Computed values

Within HSE06 on r²SCAN geometries, a Zn atom (neighbours O at 1.93, 2.02 and 2.06 Å; H at 1.63 Å; nearest metal Zn at 3.20 Å; 1.63 Å from the defect) at an O vacancy holding one H (charge -1; as H on metal; the missing O was bonded to 2 In and 2 Zn; nearest metals Zn at 1.7 Å, In at 1.9 Å, Zn at 2.2 Å, In at 2.4 Å and Zn at 3.3 Å) in amorphous phase of In-Ga-Zn-O with 3:1:1 cation stoichiometry (remark: such values missed their lab check; a learned potential made the glass; it may ionize in a larger cell; metals trap two of the electrons, and in HSE06 such forms are almost never as stable as charge +1) is found to have a ⁶⁷Zn quadrupolar coupling constant C_Q of -20.6 MHz and a η (EFG) of 0.34.